DFT results

Ti3Nb3Ge2Si [P-62m] / DFT-LDA (remark: doubtful: it includes the strain energy of another functional's geometry) / heat of formation: -0.66 eV/atom
BeO [P42/mnm] / MVS / onset of the high-absorption region (α ≥ 10/μm): 9.097 eV / power reflection coefficient at 589 nm: 6.024 % / RI at 589 nm: 1.651 / extinction coefficient κ (λ = 589 nm): 0.000 / RI at 193 nm: 1.765 / extinction coefficient κ (λ = 193 nm): 0.000 [measured: BeO (bromellite (wurtzite type), P63mc): refractive index = 1.719 (at 589 nm)]
Pb3S2Se [Immm], (100) surface, 8.4 Å film / HSE06 hybrid DFT / ionization potential (IP): 4.94 eV
LaThPt4Si4 [C2/m], Ga substituting for Si (site 2 of 2), 1 in 12 / HSE06 hybrid DFT / density of states within about 0.4 eV of the Fermi energy: 0.369 states/eV per atom
MoSi2-type AlCr2, Na_Cr defect, 1 out of 18 / r2SCAN+rVV10 / density of states within about 0.4 eV of the Fermi energy: 0.711 states/eV per atom
Zn5HgSe3Te3 [No. 8], Cl_Te defect (site 2 of 3), 1 out of 9 / DFT (PBEsol) (remark: doubtful) / substitution energy: 0.19 eV
GaY3Si3 (010) surface [No. 44], thickness t = 10.4 Å / r2SCAN+SOC / calculated band gap Eg: 0.00 eV
Hf3ZrC2Te2 [P3m1], neutral N interstitial, 32-atom cell / SCAN / density of states within about 0.4 eV of the Fermi energy: 0.249 states/eV per atom
WTa6Ti [No. 200], Hf_Ti defect, 1 out of 4 / rev-vdW-DF2 (remark: doubtful: it includes the strain energy of another functional's geometry) / substitution energy: 0.24 eV
In4GaAsSb4 [R3m], neutral As-on-In antisite (site 1 of 4), 30-atom cell / HSE06 hybrid DFT / density of states within about 0.4 eV of the Fermi energy: 0.087 states/eV per atom
AlMn3V2 [No. 123], Re_Mn defect (next to 6 Mn and 8 V), 1 out of 12 / DFT (PBEsol) / unit-cell parameter a: 2.882 Å / lattice constant c: 8.612 Å / mean dopant-site bond length (CN = 14): 2.673 Å / change in average atomic volume: 1.638 %
Pt3Rh2 [No. 139], V_Pt[0] defect (next to 4 Pt and 8 Rh), supercell size: 45 atoms / MS-PBEl / density of states within about 0.4 eV of the Fermi energy: 1.439 states/eV per atom
SnIr [No. 164], Na_Sn defect, 1 out of 18 / DFT (PBEsol) / density of states within about 0.4 eV of the Fermi energy: 0.467 states/eV per atom
Ca3La4 [I4/mmm], (101) surface, 7.4 Å film / SOGGA / E_vac − EF: 2.85 eV
Pd4LaSe2 [No. 136] / DFT (PBEsol) / density of states within about 0.4 eV of the Fermi energy: 0.490 states/eV per atom
Cu5Sn [R32] / r2SCAN meta-GGA / density: 9.167 g/cm^3 / average nearest-neighbor distance: 2.606 Å / unit-cell parameter a: 4.598 Å / lattice constant c: 12.95 Å / average distance from Cu to its 12 nearest neighbors: 2.650 Å